{"formula": "orthorhombic MgRu6Si5", "sg": "Immm, orthorhombic", "xc": "r²SCAN", "net magnetization [μ_B/atom]": 0.00}
{"formula": "hexagonal Ti3Mn3GeSi2", "sg": "P-6, hexagonal", "xc": "r²SCAN", "bulk modulus [GPa]": 121}
{"formula": "P2O5", "sg": "Fdd2", "xc": "r²SCAN", "enthalpy of formation [eV/atom]": -2.11, "experiment": "formation enthalpy -3096 kJ/mol for P4O10, or -2.292 eV/atom (orthorhombic, 298 K)"}
{"formula": "rhombohedral LaIBr", "sg": "R3m, rhombohedral", "xc": "HSE06", "calculated min. direct gap [eV]": 1.48, "calculated SOC-corrected band gap [eV]": 0.76}
{"formula": "hexagonal Sc3BSe6", "sg": "P-6m2, hexagonal", "xc": "r2SCAN+rVV10", "net magnetization [μ_B/atom]": 0.00}
{"formula": "rhombohedral Be3Al2C3", "sg": "R-3m, rhombohedral", "xc": "r²SCAN", "bulk modulus [GPa]": 185}
{"formula": "rhombohedral As2PoSe2", "sg": "R-3m, rhombohedral", "case": "(01-12) surface", "xc": "r2SCAN+D4", "surface energy per unit area [J/m2]": 0.34}
{"formula": "tetragonal Al2BiAs", "sg": "I-42d, tetragonal", "xc": "HSE06", "calculated min. direct gap [eV]": 1.40, "calculated SOC-corrected band gap [eV]": 1.07}
{"formula": "Ga6B", "sg": "Pma2", "xc": "r²SCAN", "net magnetization [μ_B/atom]": 0.00}
{"formula": "LiNiO2", "sg": "C2/c", "xc": "r2SCAN+U", "bulk modulus [GPa]": 136}
{"formula": "tetragonal BeP2", "sg": "I4_1/amd, tetragonal", "xc": "r²SCAN", "cell volume per atom [A^3/atom]": 15.7}
{"formula": "rhombohedral PtSe", "sg": "R-3m, rhombohedral", "xc": "LDA", "net magnetization [μ_B/atom]": 0.00}
{"formula": "tetragonal YFeC", "sg": "P4_2/mmc, tetragonal", "xc": "PBEsol", "remark": "the magnetic order is undecided", "net magnetization [μ_B/atom]": 0.37}
{"formula": "Mn2Au3Sb3", "sg": "P-1", "xc": "r2SCAN+rVV10", "mass density [g/cm3]": 10.12, "E_compound − E_competing phases [meV per atom]": 40, "cohesive energy [eV/atom]": 3.50, "DOS at the Fermi level [per eV per atom]": 0.27}
{"formula": "monoclinic Rb7Li5Cd3Mn2Fe2Se14", "sg": "C2, monoclinic", "xc": "r2SCAN+rVV10", "spin-spiral energy gain over the lowest collinear state [meV per magnetic atom]": 0.0, "angular deviation δθ from collinearity for the nearest twisted spin pair in the magnetic spiral [degrees]": 0.00, "spin-spiral twist rate q [° per nm]": 0}
{"formula": "monoclinic MoMn3AlAs4", "sg": "Pm, monoclinic", "xc": "r2SCAN+rVV10", "enthalpy of formation [eV/atom]": -0.34}